Calculated properties

NiTi martensite, -2% axial strain in the [100] direction; PET-OMAD-S (machine-learned potential); lowest optical phonon at the zone centre (negative if imaginary): 156.4 cm⁻¹
orthorhombic In2Al2NP3 in Amm2, under biaxial strain of -1.5% in the (001) plane; MACE-MPA-0+D3(BJ) (machine-learned potential); lowest optical phonon at the zone centre (negative if imaginary): 54.41 cm⁻¹